Computed values

GGA-PBEsol predicts that LiAgPbSnS2Se2 [P1] has a direction-averaged optical dielectric constant of 9.321 and a direction-averaged n(0) of 3.053.
r²SCAN predicts that Ca4Bi6O13 [Amm2] has a heat of formation of -1.99 eV atom⁻¹.
MACE-MPA-0 (machine-learned potential) gives AlSnSe$_{2}$ [I4/mcm] a C44 of 16.92 GPa, a Γ-point frequency of the computational cell's topmost phonon branch of 379.9 cm-1, a ν$_{VRH}$ of 0.230, a polycrystalline longitudinal sound velocity of 3.622 km/s, a v$_{t}$ (polycrystal) of 2.145 km/s and a Debye temperature Θ$_{D}$ from the average sound velocity of 237.3 K.
DFT-LDA predicts that ScTiRh [P4/nmm] has a mean atomic volume of 16.7 Å3/atom.
GGA-PBEsol gives Zr$_{2}$HfN [Immm] a heat of formation of -1.01 eV atom⁻¹.
r²SCAN predicts that ordered ScSe$_{0.5}$S$_{0.5}$ [R$\bar{3}$m] has a unit-cell edge length a of 3.763 Å, a unit-cell parameter c of 18.61 Å, a mass density of 4.386 g cm⁻³ and a nearest-neighbor distance averaged over all atoms of 2.618 Å.
M08-HX predicts that TiSnO$_{4}$ [I$\bar{4}$m2] (+3% (001) biaxial strain) has a calculated bandgap of 7.18 eV.
PET-OMat-S (machine-learned potential) gives MoNiAu$_{2}$ [P4mm] a min. optical phonon freq. at Γ (imag. as negative) of 54.48 cm-1.
HSE12s gives BeZn5S4Te2 [P3m1] a calculated bandgap of 1.36 eV.
SevenNet-0 (machine-learned potential) predicts that Sc$_{3}$CoAu$_{2}$ [P4/mmm] has a min. optical phonon freq. at Γ (imag. as negative) of 40.87 cm-1.
MACE-MPA-0 (machine-learned potential) predicts that Ti$_{6}$N [Cmmm] has a min. optical phonon freq. at Γ (imag. as negative) of 74.26 cm-1.
r²SCAN predicts that YLa [P$\bar{6}$m2] has a heat of formation of 0.05 eV atom⁻¹.
SevenNet-l3i5 (machine-learned potential) gives Hf2GaC [R-3m] (+1.5% uniaxial strain along [11-20], other dimensions held) a total energy per atom referenced to zero strain of 2.507 meV atom⁻¹ and a uniaxial stress (tension positive) of 3.201 GPa.
GGA-PBEsol gives MgPb$_{3}$S$_{3}$Se [R3m] (remark: without LO-TO splitting) a highest-frequency Γ mode without LO–TO splitting of 266 cm-1.
GGA-PBEsol gives Rb2NaInBr4 [P2/m] a reciprocal of the direction-averaged inverse hole effective mass of 1.224 m₀, a VRH shear modulus G of 7.34 GPa, an isotropic Young's modulus in the Voigt–Reuss–Hill (VRH) scheme of 19.25 GPa, a ν$_{VRH}$ of 0.312 and a polycrystalline longitudinal sound velocity of 2.690 km/s.
GGA-PBEsol gives V$_{2}$GaC [R3m] (cell parameters taken from Ta$_{2}$GaC) an intrinsic resistivity at 300 K of 39.3 μΩ cm.